Calculated properties

formula, symmetry, system, functional, Mo–H–F bond angle [°]
2H-MoS2, P63/mmc, "F on S's site next to interstitial H, 2H polytype, at the measured lattice, charge 0, Cs symmetry, atom: the defect's H, with 1 Mo and 1 F as neighbours", r2SCAN meta-GGA, 137